Simulation summary

Tl₄FrF₅ (space group C2/m, No. 12); HSE06; calculated lowest direct bandgap 4.07 eV; calculated E_g^SOC 3.87 eV; calculated direct band gap with SOC 3.90 eV